Simulation summary

[DFT-r2SCAN] LaMgPt2Ga (I-4m2): field gradient Vzz (Pt) = -22.9 ×10²¹ V/m², field gradient's asymmetry (Pt) = 0.85
[DFT-r2SCAN] α-quartz silicon(IV) oxide, Al_Si-C_O complex (remark: Al_Si–C_O(0) is lower with its parts further apart; Al_Si–C_O(-1) is lower with its parts further apart): transition level above valence band (0/-1) = 2.62 eV
[r2SCAN + spin-orbit coupling] MgCd2MnTe4 (Pmm2): orbital moments (spins along b, Mn) = 0.025 μB, orbital moments (spins along c, Mn) = 0.025 μB
[r2SCAN + spin-orbit coupling] Fe12Ge3As2 (R32, no. 155): magnetic anisotropy constant = -1.05 MJ/m³, magnetic anisotropy energy = -0.12 meV per magnetic atom
[DFT-r2SCAN] Cu3Se2 (R32, no. 155): universal anisotropy index = 0.76
[DFT-r2SCAN] WCoPt (Imm2, no. 44): field gradient's asymmetry (W) = 0.09
[HSE06 + spin-orbit coupling] Al4SiC4 (P63mc, no. 186): undoped conductivity over relaxation time (a, 900 K) = 0.00012 ×10¹⁸ per Ω m s
[r2SCAN + spin-orbit coupling] NiPt3 (C2/m, no. 12): magnetic anisotropy constant = 0.90 MJ/m³, magnetic anisotropy energy = 0.32 meV per magnetic atom, magnetic anisotropy field = 6.1 T, magnetic hardness parameter = 2.87, bound on the energy product = 27 kJ/m³
[DFT-r2SCAN] SrIrAl4 (Pmma, no. 51): quadrupole coupling size (Ir) = 155 MHz, highest NQR line (Ir) = 84.0 MHz
[r2SCAN with HSE06 band edges] ordered Mg0.25Cd0.75O (Pmmm, no. 47), vanadium substituting for Mg, under the most favorable growth conditions for the defect (remark: further charges may be stable; Its formation energy is below zero at every Fermi level, so either the crystal takes up this defect in bulk, or a competing phase that would limit it isn't listed): formation energy with Fermi level at valence band top (charge +3) = -4.15 eV, formation energy with Fermi level at valence band top (charge +2) = -3.30 eV
[HSE06 + spin-orbit coupling] SnSiP3 (Pnma, no. 62), conduction electrons: Seebeck coefficient at 900 K (doping 1e+18 per cm³) = -1 μV/K, Seebeck coefficient at 900 K (doping 1e+19 per cm³) = -1 μV/K, Seebeck coefficient at 900 K (doping 1e+21 per cm³) = 3 μV/K
[DFT-r2SCAN] Ca2Mg(CO3)3 (P31c), at 300 K: lattice thermal conductivity within one 100 nm grain (a) = 2.5 W/(m K), lattice thermal conductivity within one 100 nm grain (b) = 2.5 W/(m K), lattice thermal conductivity within one 100 nm grain (c) = 2.2 W/(m K)
[r2SCAN with HSE06 band edges] β-La2WO6, Co_W, 4a site (0.05, 0.73, 0.82), most favorable growth conditions for the defect (remark: further charges may be stable): formation energy with Fermi level in mid gap = 1.08 eV
[DFT-r2SCAN] V2RhAu (P4/mmm, no. 123): field gradient Vzz (Rh) = 0.41 ×10²¹ V/m²
[r2SCAN + spin-orbit coupling] Fe7Co (Immm, no. 71): magnetic anisotropy constant = 0.037 MJ/m³, magnetic anisotropy energy = 0.0027 meV per magnetic atom
[DFT-r2SCAN] Y3Ir2PtZn3 (P-62m, no. 189): field gradient Vzz (Ir) = 23.6 ×10²¹ V/m², field gradient's asymmetry (Ir) = 0.00, quadrupole coupling size (Ir) = 467 MHz, highest NQR line (Ir) = 233 MHz